First-principles data

compound, space group, system, method, remark, result
Ni2AgAl3, P3m1, -, r²SCAN+rVV10, -, density of states within about 0.2 eV of the Fermi level 0.409 states/eV per atom
BaSbAs2, C2/m, +6.75% shear strain between [010] and [100], PBEsol, -, density of states within about 0.2 eV of the Fermi level 0.141 states/eV per atom; energy relative to the unstrained cell 11.43 meV/atom; shear stress 1.868 GPa
Mn5Ir, Amm2, -, LAK, -, density of states within about 0.2 eV of the Fermi level 1.108 states/eV per atom
SnAu2GeP4, I-42m, -, LDA, -, density of states within about 0.2 eV of the Fermi level 0.372 states/eV per atom
TiNbRu2Co2, Imm2, +2.25% biaxial strain in the (010) plane, HSE12s, -, "density of states within about 0.2 eV of the Fermi level 0.796 states/eV per atom; energy relative to the unstrained cell 10.43 meV/atom; mean in-plane stress, positive in tension 3.942 GPa"
VSi2, I4/mmm, on the lattice of VGe2, LDA, -, density of states within about 0.2 eV of the Fermi level 0.451 states/eV per atom; mean Fermi velocity 4.643 10⁵ m/s
Hf2Zr6ON, Fm-3m, -0.5% uniaxial strain along [110], PBEsol, -, "density of states within about 0.2 eV of the Fermi level 0.763 states/eV per atom; energy relative to the unstrained cell 0.321 meV/atom; uniaxial stress, positive in tension -1.025 GPa"
InB2N2As, Fmm2, -, LDA, -, density of states within about 0.2 eV of the Fermi level 0.061 states/eV per atom
Nb7Mn, I4/mmm, -, HSE06, -, density of states within about 0.2 eV of the Fermi level 0.829 states/eV per atom
Ti2VSSe5, P3m1, +1.5% shear strain between [11-20] and [1-100], r²SCAN+D3(BJ), -, density of states within about 0.2 eV of the Fermi level 0.312 states/eV per atom; spin polarisation near the Fermi level 41.07 %; largest spin moment on one atom 1.369 μB
MnCu3Zn4, P4/mmm, -, TPSS, -, density of states within about 0.2 eV of the Fermi level 0.573 states/eV per atom; spin polarisation near the Fermi level -7.26 %; largest spin moment on one atom 0.540 μB
Pt4GeS4Se, R3m, -, PBEsol, -, density of states within about 0.2 eV of the Fermi level 0.495 states/eV per atom
CmSe2, P4/nmm, -, LDA, -, density of states within about 0.2 eV of the Fermi level 0.202 states/eV per atom; spin polarisation near the Fermi level -5.56 %; largest spin moment on one atom 6.585 μB
K2NiH4, I4/mmm, -, r2SCAN, -, density of states within about 0.2 eV of the Fermi level 0.171 states/eV per atom
PdV2S6, C2/m, -, optPBE-vdW, -, density of states within about 0.2 eV of the Fermi level 0.689 states/eV per atom
PuPt, R-3m, -, LDA, not the ground state, density of states within about 0.2 eV of the Fermi level 2.200 states/eV per atom; mean Fermi velocity 2.380 10⁵ m/s; spin polarisation near the Fermi level 16.26 %; largest spin moment on one atom 3.559 μB